{"formula": "oxygen vacancy in 2:1:3 amorphous In-Ga-Zn oxide (In:Ga:Zn cation ratio)", "case": "site average, EF at the conduction-band edge, referenced to ½O2", "xc": "HISS", "remark": "a learned potential made the glass; not checked against measurements; some of its traps are shallow in r2SCAN, and may ionise in a larger cell", "E_form, charge state 0 [eV]": 3.86}
{"formula": "OH/H-terminated Si0.5Ge0.5(100) (OH on Si and H on Ge of each dimer, alternating sides along the row)", "case": "surface Si atom (bonded to 2 Si and Ge, and to O of the adsorbate; 2.5 Å below the adsorbate-free surface's top heavy atom) beside reacted O3 (split into 3 × O (on Si)), surface concentration Γ = 0.82 nm⁻²", "xc": "r²SCAN on r²SCAN+rVV10 geometries", "remark": "one random arrangement of the alloy; other products may be lower", "ground-state q_Bader(Si) [e]": 1.00, "Si Bader charge (core-hole state, incl. hole charge) [e]": -0.10}
{"formula": "amorphous SiO2 surface bearing 4.1 OH groups per nm²", "case": "HfCl4 adsorbed on a full inhibitor layer of 2,2,6,6-tetramethyl-3,5-heptanedione (enol) (bound by Hthd + OH* → C11H19O2* + H2O; 1.4 per nm²), less one molecule per cell,, supercell area 1.45 nm², p_gas = 10 Pa", "xc": "transition-state theory on HSE06-D3(BJ)//r²SCAN+rVV10", "remark": "not checked against measurements; one patch of a glass that a learned potential made; the slab has a lower form; with estimated vibrations", "common logarithm of the fraction of sites occupied by the intact molecule at equilibrium at 250 °C, disregarding reactions": 0.0}
{"formula": "tetragonal niobium palladium phosphide (Nb5Pd4P4)", "sg": "I4/m", "case": "relaxed using the r2SCAN functional", "xc": "r²SCAN + Boltzmann transport with a constant mean free path", "remark": "this method missed its lab check", "ordinary low-field Hall coefficient RH for B ∥ a at 295 K (negative for electrons) [×10⁻¹⁰ m³/C]": 1.22, "low-field ordinary RH (295 K, H ∥ c) [×10⁻¹⁰ m³/C]": 6.86, "ordinary RH at 295 K (low-field limit, directional average, negative if electron-like) [×10⁻¹⁰ m³/C]": 3.10}
{"formula": "gas-phase reaction Ru(Me-amd)2(CO)2 → Ru(Me-amd)(CO)2 + Me-amd", "case": "Me-amd: N,N'-dimethylacetamidinato", "xc": "PBE0-D3(BJ)", "shortest Ru–N bond distance to the departing ligand in the reactant [Å]": 2.080, "r_max(Ru–N), leaving ligand, reactant [Å]": 2.122, "total WMBO to the leaving ligand": 0.82, "q_Bader(leaving ligand) in the reactant [e]": -0.43, "De to unrelaxed fragments [kJ mol⁻¹]": 440}
{"formula": "monoclinic HfZrO4 (hafnium zirconate)", "sg": "Pc", "case": "Mn hopping between interstitial positions, an ordered alloy, path: the lowest for long-range travel along one line, charge 0", "xc": "PBEsol", "remark": "a change of spin could lower the barrier; a rival form or path lies close; the supercell may bias an open shell's anisotropy; not checked against measurements", "dE_m/dε for in-plane biaxial strain, (001) plane (ε > 0 in tension) [meV/%]": -135, "strain coefficient of the migration energy under uniaxial tension along [100] [meV/%]": -42}
{"formula": "gaseous Si(OMe)(OEt)", "case": "name: ethoxo(methoxo)silicon", "xc": "ωB97X-D3(BJ)", "Hirshfeld charge of the silicon atom [e]": 0.27, "Hirshfeld charge on the methoxy ligand [e]": -0.14, "Hirshfeld fragment charge of the ethoxido ligand [e]": -0.13}
{"formula": "Ni cluster with 5 atoms on Rh(111)", "case": "most stable three-dimensional or standing geometry", "xc": "PBEsol", "closest Ni···Ni contact within the cluster [Å]": 2.30, "min. distance to a surface rhodium atom [Å]": 2.37, "Bader charge transfer from the cluster to the support (positive when the cluster loses electrons) [e]": 0.48, "total Hirshfeld spin moment of the cluster [μB]": 3.6, "adhesion energy of the cluster to the support, without cluster relaxation energy (positive = attractive) [eV]": 10.18}